Computed values

the reaction Ni(iPr-dad)2* → Ni(CH3CH(CH3)NCHCHNC(CH3)CH3)(iPr-dad)* + H* on Ni/Si-terminated NiSi(111) precovered with 0.6 iPr-dad per nm², 1.54 nm² cell, iPr-dad: 1,4-diisopropyl-1,4-diazabutadiene / RPBE//rev-vdW-DF2 (remark: the layer rearranges into a higher form than its reference, and a lower one may exist; the reactant is unbound in this method, so this means little) / activation barrier from the adsorbed reactant 0.02 eV